DFT results

* (111) cubic Pt3Yb surface (Pm-3m, No. 221), 4.7 Å film: SOGGA work function Φ 4.0 eV
* (010) orthorhombic Pt5Ta surface (Cmmm, No. 65), 5.9 Å film: r2SCAN meta-GGA surface formation energy 1.7 J m-2
* Ag3In8Zn, film, in (111) orientation,, about 11 Å thick, with Sn for the outermost In: GGA-PBEsol DOS within ~0.2 eV of EF 0.477 states/eV per atom
* monoclinic Ag5Pt7 (C2/m, No. 12): r2SCAN meta-GGA DOS within ~0.4 eV of EF 0.576 states/eV per atom
* B11 AgTi (P4/nmm, No. 129), Cd replacing Ti (Cd_{Ti}), 1 in 16: vdW-DF2 (remark: doubtful: it includes the strain energy of another functional's geometry) substitutional energy 0.9 eV
* (100) tetragonal Ge2MnPdSr surface (I-4m2, No. 119), 4.3 Å film: GGA-PBEsol work function Φ 3.4 eV
* Ti2RhSi2 (P4/mbm), (100) surface, 12.2 Å film: DFT-LDA work function Φ 4.3 eV
* orthorhombic Al3AsBP3 (Pmm2, No. 25), Se replacing As (Se_{As}), 1 in 4: r²SCAN+D3(BJ) (remark: doubtful) M_tot per cell 0.323 μ_B, maximum local spin moment 0.008 μ_B
* (110) cubic GePtRh surface (F-43m, No. 216), 10.1 Å film: HSE06 hybrid DFT (remark: doubtful: it includes the strain energy of another functional's geometry) surface formation energy 1.7 J m-2
* tetragonal Ge2O8TaY (I-4, No. 82), neutral vacancy on the Ge sublattice (V_{Ge}) (site 2 of 2), 24-atom cell, from the pure elements: mBEEF (remark: doubtful: it includes the strain energy of another functional's geometry) formation energy E_f 10.2 eV
* (010) orthorhombic PbSn2Te3 surface (Immm, No. 71), 12.7 Å film: HSE06 hybrid DFT electron affinity 3.4 eV
* (100) beta-Cl3CrRb surface, 18.0 Å film: HSE06 hybrid DFT (remark: not the ground state) VBM depth below vacuum 5.1 eV